| Formula | System | Functional | Remark | Result |
|---|---|---|---|---|
| Al substituting for In, with F added, near the a-HfO₂/a-In₂O₃ interface | 0.3 Å from interface 1 on the amorphous In₂O₃ side | HISS | one site in one model; the passivant doesn't stay bonded at the defect; not checked against measurements | binding energy with respect to atomic F (positive = exothermic binding) at E_F = E_V + E_g/2 of amorphous In₂O₃ 1.92 eV; energy released on binding a free F atom, with the Fermi level at the conduction-band minimum of amorphous In₂O₃ 3.40 eV |
| V_O–F pair near the orthorhombic Hf₀.₅Zr₀.₅O₂(100)/amorphous SiO₂ heterointerface | offset 3.0 Å from interface no. 1 toward the interior of the orthorhombic Hf₀.₅Zr₀.₅O₂ | HSE06 | one site in one model; a nearby site is lower; a lower state of another sort isn't counted; not checked against measurements | binding energy (positive if bound) relative to a free F atom (Fermi level at the VBM of orthorhombic Hf0.5Zr0.5O2) 2.74 eV; binding energy (positive if bound) relative to a free F atom (Fermi level at mid-gap of orthorhombic Hf0.5Zr0.5O2) 5.52 eV |
| N dangling bond (two Si back-bonds) carrying added F in the interface region of Si₃N₄ on polar GaN | Si₃N₄/GaN interface #2 (N-polar, (0001̄)), 2.5 Å on the amorphous Si₃N₄ side | HSE06 | one site in one model; the site was built around H, so may be tight; a lower structure may be missing; the passivant doesn't stay bonded at the defect; the defect moves or rebonds away from this site; not checked against measurements | E_bind of F (isolated-atom reference, positive = stable against loss of the atom), same charge +1 with and without the atom 5.62 eV; E_bind of F (isolated-atom reference, positive = stable against loss of the atom), same charge 0 with and without the atom 5.20 eV; E_bind(F) (relative to the isolated atom, ε_F at the VBM of GaN, positive if exothermic) 6.40 eV; energy gain on capture of a neutral F atom from vacuum (Fermi level at the centre of the GaN gap, positive if exothermic) 5.62 eV; F binding energy E_b (free-atom reference, positive if bound, E_F at the GaN CBM) 3.92 eV |
| V_N–F complex near the Al₂O₃/GaN(0001) interface | 4.1 Å deep in GaN, interface 1, Ga-face (0001) GaN/Al₂O₃ | HISS | one site in one model; not checked against measurements | E_bind of F (isolated-atom reference, positive = stable against loss of the atom), same charge +2 with and without the atom 6.50 eV; E_bind of F (isolated-atom reference, positive = stable against loss of the atom), same charge +1 with and without the atom 4.11 eV; E_bind of F (isolated-atom reference, positive = stable against loss of the atom), same charge 0 with and without the atom 4.70 eV; E_bind(F) (relative to the isolated atom, ε_F at the VBM of GaN, positive if exothermic) 5.58 eV; energy gain on capture of a neutral F atom from vacuum (Fermi level at the centre of the GaN gap, positive if exothermic) 5.34 eV; F binding energy E_b (free-atom reference, positive if bound, E_F at the GaN CBM) 4.18 eV |